DFT results

DD-r²SCAN run on Si₂N₂O (space group Cmc2₁, No. 36), B incorporated on the Si sublattice, lowest-energy configuration for each charge state (remark: the supercell may bias an open shell's anisotropy; not checked against measurements) finished: slope of the formation energy with tensile biaxial strain in the (001) plane (charge 0) = 149 meV/%, slope of the formation energy with tensile strain under uniaxial stress along [100] (charge 0) = 63 meV/%
HSE06 on r²SCAN+rVV10 geometries run on free-standing Hf₀.₅Zr₀.₅O₂ slab (parent phase: polar orthorhombic Pca21, orientation: (111), cation layers: 3), c as the polar axis, Hf layers alternating with Zr layers, 45 Å² surface cell with 4 H₂O added to each side and 1 H⁺ removed from the positive side and placed on the negative side (remark: not checked against measurements; some molecules are loosely bound and turn easily; sensitive to the arrangement of H; the k-mesh can miss a band edge) finished: ionisation energy (polarization's positive face) = 6.98 eV, ionisation energy (polarization's negative face) = 6.07 eV, electron affinity (polarization's positive face) = 1.50 eV, electron affinity (polarization's negative face) = 0.59 eV, calculated band gap (counting any surface states) = 5.48 eV
HSE06 + one-dimensional multiphonon theory run on alpha-quartz SiO₂, As–vacancy complex (As_Si–Vac_O), M_tot = 1 μ_B at q = 0, M_tot = 0 μ_B at q = -1 (remark: depends on where the coupling is taken; such values missed their lab check badly, and real capture can be far faster) finished: direct multiphonon capture cross-section at 300 K (electron capture at charge 0) = 2.1e-15 cm², direct multiphonon capture cross-section at 150 K (electron capture at charge 0) = 1.5e-15 cm², direct multiphonon capture cross-section at 450 K (electron capture at charge 0) = 3e-15 cm², direct multiphonon capture coefficient at 300 K (electron capture at charge 0) = 3.5e-08 cm³/s, activation energy of the capture cross-section near 300 K (electron capture at charge 0) = 0.02 eV
RPBE ΔSCF on r²SCAN+rVV10 geometries run on bare RuAl(110), O atom (bonded to C; one of 3 alike) of intact adsorbed Mo(CO)6, coverage 1.00 per nm² (remark: its lab check passed, but had no case like this; at best metastable, as a reacted form is lower; a charge-transfer final state, so the main line may lie higher) finished: core-level O 1s binding energy (from the Fermi level, calibrated to one measured line) = 532.47 eV
r²SCAN-D4//PBE0-D3(BJ) run on gas-phase reaction Ti(NCO)4 → Ti(NCO)3 + NCO (remark: not checked against measurements) finished: bond dissociation enthalpy at 298 K = 420.9 kJ/mol
HSE06 ΔSCF on r²SCAN+rVV10 geometries run on am-Al₂O₃ with a surface OH concentration of 7.2 per nm², O atom (bonded to C) of intact adsorbed RuCpEt(CO)2, surface coverage 0.90 nm⁻² (remark: not checked against measurements; one small patch, and a learned potential made the glass; the surface is metastable, as it has a lower form) finished: core-level O 1s binding-energy shift (relative to O bonded to C in gaseous RuCpEt(CO)2) = 0.00 eV
HSE run on monoclinic HfO₂, N–vacancy complex (N_O–Vac_O), charge 0, spin 1/2, on the O site with 4 Hf at a mean 2.20 Å and the O site with 3 Hf at a mean 2.08 Å, about C1 symmetry, nucleus: O with 4 Hf at 2.15 to 2.28 Å, 6.05 Å from the atom with the most spin finished: principal ¹⁷O hyperfine value (smallest in size) = -8.45 MHz, principal ¹⁷O hyperfine value (middle in size) = -8.45 MHz, principal ¹⁷O hyperfine value (largest in size) = -11.5 MHz, core-polarization part of the isotropic ¹⁷O hyperfine coupling = 0.60 MHz
GGA-PBEsol run on tetragonal (P42/nmc) ZrO₂:Ba with Ba at a cation-site fraction of 3.12% and compensating V_O at an O-site fraction of 1.56%, lattice-matched to the polar phase's (001) plane under -1% biaxial strain, own minimum-energy orientation, cation disorder from a single Zr₃₁BaO₆₃ SQS (remark: the same calculation in r2SCAN+rVV10 missed its lab check; linear only in small fields) finished: mean static permittivity (at fixed strain) = 50.8, static permittivity normal to the film (at fixed strain, with its fourfold axis in the film's plane) = 65.6, lowest principal static permittivity (at fixed strain) = 22.5, middle principal static permittivity (at fixed strain) = 58.7, highest principal static permittivity (at fixed strain) = 71.1
r²SCAN run on low-density amorphous InGaZnO₄ (5.53 g/cm³), Ga atom (bonded to 4 O; 3.09 Å from the defect) at an O vacancy holding two H (charge 0; as two H on metals; the missing O was bonded to 1 In, 1 Ga and 1 Zn; nearest metals Zn at 2.6 Å, In at 2.6 Å, Ga at 2.7 Å, Zn at 2.9 Å and Zn at 3.2 Å) (remark: not checked against measurements; a learned potential made the glass; with the core hole its sign may differ) finished: initial-state Ga 1s binding-energy shift (relative to its element's mean in the defect-free film) = -0.31 eV, initial-state Ga 1s binding-energy shift (relative to the same atom without the defect) = -0.15 eV
PBE0-D3(BJ) on r²SCAN+rVV10 geometries run on F-doped silicon oxide (SiOF) with 7 at.% F (amorphous Si₃₆F₈O₆₈ model), reaction Si-O + H2 → Si-H + H-O of one molecule with one Si-O bond, one Si–O–Si linkage of 122° picked for low TS energy, reacting bond 1.62 Å, with 1 F and 3 O on the attacked Si and 2 Si on the leaving O (remark: barely checked against measurements; the glass is a bond-switching model; probably about 0.2 eV too low, to judge by coupled cluster on molecules) finished: transition-state energy (relative to the free gas and the empty glass) = 2.22 eV, activation barrier (from the molecule's lowest state beside the bond) = 2.31 eV
r²SCAN+rVV10 run on Ni_4/TiN(100) (clean surface), unreacted adsorbed state (remark: this method missed its lab check) finished: energy of the heaped or upright form less the flat-lying form = 0.19 eV
r²SCAN+rVV10 run on NH₂/NH-terminated β-Si₃N₄(0001) (6.0 NH₂ nm⁻², 6.0 NH nm⁻²), loss peak (mostly the bend of NH bonded to two Si) in the infrared difference spectrum (after less before, reacting groups only, field normal to the surface, 20 cm-1 line width) of the step N-H* + SiH3(NiPr2) → N-SiH3* + HNiPr2, slab model with a cell area of 1.5 nm² (remark: not checked against measurements; the product may have lower forms) finished: infrared intensity lost (per cell, as that of one line of the same height) = 1.3 km/mol
r²SCAN run on a-In–Ga–Zn–O with cation ratio In:Ga:Zn = 5:1:3, O atom (bonded to 2 In and 1 Ga; 3.15 Å from the defect) at an O vacancy holding two H (charge +2; as one H on metal and a hydroxyl; the missing O was bonded to 3 In and 1 Zn; nearest metals In at 2.1 Å, In at 2.1 Å, In at 2.6 Å, Zn at 2.7 Å and In at 3.6 Å) (remark: not checked against measurements; a learned potential made the glass; includes a lasting rearrangement of the glass; without the cell's charged background, about 0.2 eV higher per unit of positive charge; with the core hole its sign may differ) finished: initial-state O 1s binding-energy shift (relative to its element's mean in the defect-free film) = -0.18 eV, initial-state O 1s binding-energy shift (relative to the same atom without the defect) = 0.15 eV
binary-encounter-Bethe (BEB) theory on Hartree-Fock orbitals with an ωB97M-V threshold run on gaseous AlMe2Cl, name: chlorodimethylaluminium (DMAC) (remark: not checked against measurements) finished: peak total electron-impact ionization cross section = 12.0 Å², electron energy at the peak of the ionization cross section = 68 eV
r²SCAN+rVV10 run on TDMAH adsorbed on clean W(110), associative (non-dissociative) adsorption at 0.88 nm⁻² (remark: at best metastable, as a reacted form is lower in r2SCAN+rVV10) finished: deformation energy of the surface = 0.45 eV, deformation energy of the adsorbate = 1.53 eV, interaction energy of the deformed adsorbate and surface = -5.95 eV, nonlocal dispersion term of the adsorption energy = -1.44 eV
r²SCAN run on hydrogen interstitial (H_i) in a-In-Ga-Zn-O with In:Ga:Zn = 1:2:1, total charge +1, hydroxyl O with neighbours Ga (1.87 Å) and Zn (1.98 Å), 1.69 Å between H and the next O (remark: a learned potential made the glass; this method's wavenumbers just missed their lab check) finished: harmonic O-H stretch wavenumber = 3256 cm-1, O-H bond length = 0.987 Å, Bader charge of H = 0.61 e
r²SCAN with HSE06 band edges run on rocksalt MgO, Co incorporated on the Mg sublattice (remark: such peaks were too low in GaN; this method missed its lab check on levels) finished: emission peak if radiative (hole capture at charge -1) = 3.70 eV
scalar-relativistic r²SCAN run on free pair of neutral chromium atoms, for the lowest-energy unrestricted determinant found (remark: spin-contaminated, so the true ground state's may differ) finished: net number of unpaired spins (1.4 Å apart) = 0.00, net number of unpaired spins (1.5 Å apart) = 0.00, net number of unpaired spins (1.6 Å apart) = 0.00, net number of unpaired spins (1.8 Å apart) = 0.00
r²SCAN molecular dynamics run on GaAs (space group F-43m), recoiling As atom, bonded to 4 Ga, 144-atom cell at 0 K, kicked about 3° off [-1-1-1], 3° from pointing at a bonded neighbour, on a line that passes 0.1 Å from the Ga atom 2.5 Å ahead (remark: not checked against measurements) finished: energy stored in the relaxed damage (after a recoil of 10.9 eV) = 5.29 eV, energy stored in the relaxed damage (after a recoil of 11.9 eV) = 5.30 eV
LAK + Landauer transport run on S at the asymmetric 70° grain boundary (10 -6 -4 1)/(8 -6 -2 -9) in hcp Ru, lowest arrangement found, 1.99 solute atoms per nm² (remark: the same calculation in r2SCAN missed its lab check on pure metals' clean boundaries; the solute changed the boundary's structure) finished: specific resistance added to the clean boundary's = 0.033 fΩ m², specific resistance = 0.798 fΩ m², mean electron reflection probability (incident from the (10 -6 -4 1) grain) = 52.9 %, mean electron reflection probability (incident from the (8 -6 -2 -9) grain) = 58.6 %, Landauer conductance per area = 0.6990 ×10¹⁵ S/m²
transition-state theory with Eckart tunneling on r²SCAN-D4//ωB97X-D3(BJ) (ωB97X-V for some structures) run on gas-phase addition of H₂O to WOF₄ to form W(OH)₂F₄ (remark: not checked against measurements; may be far slower at low pressure) finished: log10 of the rate constant in cm³ molecule⁻¹ s⁻¹ (100 °C, high-pressure limit) = -19.9, log10 of the rate constant in cm³ molecule⁻¹ s⁻¹ (200 °C, high-pressure limit) = -18.6, log10 of the rate constant in cm³ molecule⁻¹ s⁻¹ (300 °C, high-pressure limit) = -17.6, log10 of the rate constant in cm³ molecule⁻¹ s⁻¹ (400 °C, high-pressure limit) = -16.9
HSE06 on r²SCAN geometries run on In-Zn-O in the amorphous phase (In:Zn at. ratio 1:5), Zn atom (bonded to 4 O at 1.91 to 2.03 Å), no defects, quench #1 (remark: such values missed their lab check; a learned potential made the glass) finished: quadrupole coupling C_Q of ⁶⁷Zn = 23.0 MHz
r²SCAN+rVV10 run on amorphous Ta₂O₅ film surface with an areal OH density of 4.7/nm², reaction RuCp2 → Ru(C5H5)* + C5H5* (RuCp2 = bis(cyclopentadienyl)ruthenium), 1.27 nm² periodic slab model (remark: not checked against measurements; one patch of a glass that a learned potential made; the slab has a lower form) finished: reaction energy (from the separated reactants to the adsorbed products) = 0.93 eV
ωB97M-V//ωB97X-D3(BJ) run on SiF₂ClI⁺ → SiFClI⁺ + F (gas phase) (remark: not checked against measurements) finished: dissociation energy at 0 K = 4.32 eV
PBEsol on HSE06 geometries run on c-Si, Zn–O complex (Zn_Si–Oᵢ), charge -1, spin 1/2, about Cs symmetry, nucleus: Si with 1 O at 1.63 Å, 2 Si at 2.32 Å and 1 Zn at 2.48 Å, with the most spin (remark: the isotropic part lacks core polarization) finished: isotropic ²⁹Si hyperfine coupling a = -174 MHz, axial ²⁹Si hyperfine coupling b (A∥ = a + 2b) = -25.3 MHz
r²SCAN run on an O vacancy with added 2 H near the interface of amorphous Al2O3 on β-Ga2O3(-201), 1.1 Å into the β-Ga2O3 from interface 1 (remark: one site in one model; the passivant doesn't stay bonded at the defect; includes a wider rearrangement of the stack; the same calculation in HSE06 missed its lab check) finished: transition level above valence band of β-Ga2O3 (+4/+2) = 1.55 eV
r²SCAN on r²SCAN+rVV10 geometries run on Mg_Al at the 180° (213̄0) domain wall in wurtzite AlN, IDB* inversion boundary, one kink per 2½ unit cells, kink-migration step, biaxial strain of +4% ⊥ P, defect charge q = -1, one defect per 83 Å² of boundary (remark: not checked against measurements; uncorrected for its images' field, which can attract the wall) finished: barrier for the wall to step through the defect (easier direction) = 0.555 eV, barrier for the wall to step through the defect (harder direction) = 0.559 eV, highest overall climb for the wall to pass the defect (easier direction) = 0.796 eV, highest overall climb for the wall to pass the defect (harder direction) = 0.852 eV
HSE06 (partly with r²SCAN force constants) + T-matrix and Boltzmann transport run on α-BeO, Be vacancy, charge state -2, free-carrier scattering neglected, defect concentration 1 × 10²⁰ cm⁻³, T = 300 K, RTA (remark: the same calculation in r2SCAN missed its lab check on dopants that give free carriers; the defect's scattering is probably a little low; a lower structure may have been missed; this charge state may not be the stable one) finished: phonon frequency (below which 50% of the heat is carried) = 7.2 THz, phonon mean free path (below which 50% of the heat is carried) = 68 nm
r²SCAN+rVV10 run on bare IrO2(110), etch step *Ir + *OH + HCl(g) → *Ir-Cl + H2O(g) (HCl turning OH into H2O; once the site has reacted with 1 HCl), 1.20 nm² cell finished: zero-point correction to the reaction energy (from the separated reactants to the separated products) = 0.00 eV
ωB97M-V//ωB97X-D3(BJ) run on fragmentation of gas-phase WF₅(SH)⁺ to SH⁺ and neutral WF₅ (remark: not checked against measurements) finished: dissociation energy at 0 K = 2.58 eV
DD-PBE0 run on single N-for-O substitution in an amorphous oxide with cation composition In:Ga:Zn = 2:1:3, O site whose first coordination shell was In at 2.10, 2.10 and 2.26 Å plus Zn at 2.17 Å (remark: a learned potential made the glass; not checked against measurements, and a related check on crystals missed; one site in one model) finished: reaction energy of filling the O vacancy (negative if favourable) (from ½N2, charge 0 when empty and -1 when filled, Fermi level at the conduction band minimum) = 0.31 eV, reaction energy of filling the O vacancy (negative if favourable) (from ½N2, charge +2 when empty and -1 when filled, Fermi level at the conduction band minimum) = 0.51 eV
RPBE run on body-centered cubic Ta, interstitial H atom, at the global minimum of its migration energy profile (remark: the same calculation in PBEsol missed its lab check) finished: relaxation volume = 2.8 Å³